First-principles data

| formula | symmetry | method | alloy formation enthalpy from the I-42d parent compounds CuInS<sub>2</sub> and CuInTe<sub>2</sub> [meV atom⁻¹] |
|---|---|---|---|
| CuInTeS | Cc | PBEsol | 19.94 |